Calculated properties

r²SCAN predicts that SrSc2B2O7 in R32 has an E_form of -3.2 eV per atom.